DFT results

* dissociation of adsorbed (CH3)2NNH2 into adsorbed CH3N(CH2)NH2 and H on O-precovered Mo(110) (10.7 O atoms per nm²), slab area 1.12 × 10⁻¹⁴ cm² per cell: rev-vdW-DF2 (remark: the layer has a lower arrangement that the search missed; the barrier may be too high, as the path starts above the reactants' lowest state; the layer rearranges into a higher form than its reference, and a lower one may exist) C-H distance in the transition state (breaking bond) 1.42 Å, magnitude of the transition state's imaginary frequency (rigid slab) 971 cm-1, net Bader charge on the adsorbate in the transition state -0.07 e, zero-point correction to the forward barrier -0.16 eV
* reaction Ru(EtCp)(dmpd)* → Ru(CH3C(CH2)CHC(CH2)CH2)(EtCp)* + H* on Ru(10-15) precovered with 5.9 NH per nm², 1.69 nm² cell, dmpd: 2,4-dimethylpentadienyl: rev-vdW-DF2 (remark: the barrier may be far too high, as the path may not begin at the reactant's lowest pose; the layer rearranges into a higher form than its reference, and a lower one may exist; the search may have missed a lower arrangement of the layer) C-H distance in the transition state (breaking bond) 1.54 Å, magnitude of the transition state's imaginary frequency (rigid slab) 862 cm-1, net Bader charge on the adsorbate in the transition state -0.48 e, zero-point correction to the forward barrier -0.20 eV
* elementary step CH3CH2CH2CH2* + * → CH3CH2CHCH2* + H* on Ir(100): rev-vdW-DF2 C-H distance in the transition state (breaking bond) 1.48 Å, magnitude of the transition state's imaginary frequency (rigid slab) 794 cm-1, net Bader charge on the adsorbate in the transition state 0.00 e, zero-point correction to the forward barrier -0.10 eV